DFT results

[r2SCAN] Zr in P63/mmc, in shear on (0001) along [2-1-10], other stresses relaxed: distance between the Zr-Zr neighbours that the load stretches most (at 0% shear strain) = 3.186 Å, distance between the Zr-Zr neighbours that the load stretches most (at 1.4% shear strain) = 3.204 Å, distance between the Zr-Zr neighbours that the load stretches most (at 3.5% shear strain) = 3.233 Å, distance between the Zr-Zr neighbours that the load stretches most (at 7% shear strain) = 3.284 Å, distance between the Zr-Zr neighbours that the load stretches most (at 10.5% shear strain) = 3.343 Å, distance between the Zr-Zr neighbours that the load stretches most (at 14% shear strain) = 3.405 Å